crystal  space group  system  functional  remark  result
N-on-O substitutional defect near the amorphous HfO₂/amorphous InGa₃Zn₂O₈ heterointerface  -  d = 1.5 Å from interface 1 into a-InGa₃Zn₂O₈, first shell 2 Ga / 1 Hf  hybrid DFT (HSE06)  one site in one model; the glass itself may hold the carrier; a nearby site is lower; a lower state of another sort isn't counted; includes a wider rearrangement of the stack; not converged with the cell's size; an unsure charge correction; its depth differs with its charge; this method missed its lab check; includes rebonding  vertical charge transition level above the VBM of amorphous InGa₃Zn₂O₈ (charge +3 → +4) 0.85 eV; energy gained by relaxing the defect in charge state +4 from the geometry of charge state +3 1.68 eV; mass-weighted structural difference between the equilibrium geometries in charge states +4 and +3 13.4 amu^½ Å
W  Im3̄m, cubic  Ru substituting for W at the unstable stacking fault for 1/2[111̄] slip on (112)  DFT (r2SCAN)  not checked against measurements  E_seg at the site nearest the fault plane, negative for binding -0.977 eV
non-crystalline In-Ga oxide of metal composition In:Ga = 1:1  -  O atom (neighbours Ga at 1.84 Å (which has 4 O), Ga at 1.84 Å (4 O), In at 2.16 Å (6 O); 3.86 Å from the defect) at an O vacancy (charge 0; the missing O was bonded to 1 In and 2 Ga; nearest metals Ga at 1.4 Å, In at 1.9 Å, Ga at 2.2 Å, In at 3.6 Å and Ga at 3.7 Å), 1 eV broadening applied, energy calibrant: measured ZnO peak  r2SCAN with half a core hole  such values missed their lab check; a learned potential made the glass  E_onset (O K-edge, σ = 0.25 Mb) 532.23 eV; center of gravity of the O K-edge absorption from 528 to 548 eV 539.39 eV; photon energy of the 1st of 4 absorption maxima at the oxygen K edge 534.0 eV; energy of the 2nd of 4 maxima in the oxygen K-edge X-ray absorption spectrum 537.5 eV; position of the 3rd of 4 oxygen K-edge X-ray absorption peaks 541.8 eV; photon energy of the 4th of 4 absorption maxima at the oxygen K edge 546.2 eV
non-crystalline In-Zn oxide of metal composition In:Zn = 1:2  -  Zn atom (bonded to 4 O; 3.98 Å from the defect) at an O vacancy holding one H (charge -1; as H on metal; the missing O was bonded to 3 Zn; nearest metals Zn at 1.7 Å, Zn at 1.7 Å, Zn at 2.8 Å, Zn at 3.1 Å and In at 3.1 Å)  DFT (r2SCAN)  such values missed their lab check; a learned potential made the glass; it may ionize in a larger cell; metals trap two of the electrons, and in HSE06 such forms are almost never as stable as charge +1; includes a lasting rearrangement of the glass  electric quadrupole interaction constant C_Q(⁶⁷Zn) 17.0 MHz; quadrupolar asymmetry parameter ηQ 0.57
trigonal YOF  -  Se incorporated on the F sublattice  r2SCAN with HSE06 band edges  this method missed its lab check on levels  zero-phonon transition energy for electron capture by the q = 0 defect 4.17 eV; Franck–Condon shift for electron capture at charge 0 1.21 eV; avg. phonon energy (e⁻ capture at q = 0) 52 meV; S (Huang–Rhys, lower bound) for e⁻ capture at q = 0 23.1; classical barrier for nonradiative electron capture in the 0 charge state 1.82 eV; luminescence band width at 300 K for capture of an electron by the defect with charge 0 0.68 eV
layered hexagonal (held flat) AlN with Ca on 8.33% of the cation sites and Hf on 8.33% of the cation sites  -  clamped to the wurtzite phase's (0001) plane at -3% biaxial strain, one quasi-random Al40Ca4Hf4N48 cell  r2SCAN+rVV10  not checked against measurements  energy referenced to the wurtzite film 591.1 meV per formula unit
reaction SiH₃CH₃* → CH₃* + SiH₃* on Si/Ti-terminated C54-TiSi₂(131) (axes a < b < c)  -  -  harmonic transition-state theory on rev-vdW-DF2  this method missed its lab check on barriers; a lower path, on which other bonds change too, may exist  base-10 logarithm of the forward reaction rate constant in s⁻¹ at 200 °C 0.2; base-10 logarithm of the forward reaction rate constant in s⁻¹ at 300 °C 2.3; base-10 logarithm of the forward reaction rate constant in s⁻¹ at 400 °C 3.7; base-10 logarithm of the per-site reverse rate constant in s⁻¹ at 300 °C and unit coverages -0.5; log10 of the fraction of gas-phase collisions with the surface that lead to reaction at 300 °C -4.0
the aqueous equilibrium [Co(C5H7O2)(H2O)4]⁺ + C5H7O2⁻ ⇌ [Co(C5H7O2)2(H2O)2] + 2 H2O  -  ligand, in any protonation state: acetylacetonate  ωB97M-V/SMD//B3LYP-D4 with 12 explicit outer waters  this method missed its lab check; the method's mean absolute error on like measurements is 2.5 log units  log K for binding at 25 °C 8.6; ΔG° of reaction at 25 °C -48.8 kJ/mol
non-crystalline Ga-Zn oxide of metal composition Ga:Zn = 1:5  -  Zn atom (bonded to 4 O; 3.78 Å from the defect) (the higher in coupling of 2 such) at an O vacancy (charge +2; the missing O was bonded to 1 Ga and 2 Zn; nearest metals Zn at 2.0 Å, Zn at 2.7 Å, Ga at 2.7 Å, Zn at 2.8 Å and Zn at 3.0 Å)  DFT (r2SCAN)  such values missed their lab check; a learned potential made the glass; includes a lasting rearrangement of the glass  electric quadrupole interaction constant C_Q(⁶⁷Zn) 16.2 MHz; quadrupolar asymmetry parameter ηQ 0.20
bare Pt(111)  -  reaction N2H4 → NH2* + NH2* (dissociative adsorption), 1.07 nm² cell  transition-state theory on rev-vdW-DF2//r2SCAN+rVV10  r2SCAN+rVV10 missed its lab check on barriers; a structure isn't fully relaxed; its electronic state is in doubt  log10[k(100 °C)/s⁻¹], starting from the adsorbed state 4.8; log10[k(200 °C)/s⁻¹], starting from the adsorbed state 6.4; log10[k(300 °C)/s⁻¹], starting from the adsorbed state 7.5; log10[k(400 °C)/s⁻¹], starting from the adsorbed state 8.3
fluorinated m-HfO₂(001) with 7.6 bridging F/nm²  -  C atom (bonded to 3 H and Si, and to Hf of the surface) of intact adsorbed SiMe3(NHSiMe3), adsorbed at a surface density of 0.95 × 10¹⁴ per cm²  r2SCAN ΔSCF on r2SCAN+rVV10 geometries  not checked against measurements; one of several forms of this termination; the surface is metastable, as it has a lower form  core-level C 1s binding-energy shift (relative to C bonded to 3 H and Si in gaseous SiMe3(NHSiMe3)) -0.03 eV; initial-state part of the C 1s shift (relative to C bonded to 3 H and Si in gaseous SiMe3(NHSiMe3)) 1.25 eV; final-state (screening) part of the C 1s shift (relative to C bonded to 3 H and Si in gaseous SiMe3(NHSiMe3)) -1.28 eV
the reaction cyclo[CH(O)CHCH2CH2CHCH]* + O* → cyclo[CH(O)CHCHCH2CHCH]* + OH* on Rh(100)  -  -  harmonic transition-state theory on r2SCAN+rVV10//rev-vdW-DF2  the same calculation in rev-vdW-DF2 missed its lab check on barriers; a lower minimum than the products' lies just after the saddle  base-10 logarithm of the per-site reverse rate constant in s⁻¹ at 300 °C and unit coverages -3.5